Computed values

[ωB97M-V//r²SCAN+rVV10] EtOH adsorbed on Si(111), with one H on each top Si atom, adsorbed without dissociation, 0.87/nm² (remark: not checked against measurements): adsorption energy E_ads (negative = exothermic) = -0.25 eV
[r²SCAN+rVV10//rev-vdW-DF2] surface reaction H2* + I* → HI* + H* on the Si-terminated tetragonal MoSi2(112) surface (remark: not checked against measurements): ΔE_rxn (species adsorbed separately) = 0.79 eV